Computed values

[DFT (PBE)] TaV2 Laves phase (#227), point defect Va(V)^{×}, calculated in a cell of 24 atoms (remark: doubtful: the average over energy may be far from the value at the Fermi level itself, and can even change the other way): density of states within about 0.4 eV of the Fermi level = 1.104 states/eV per atom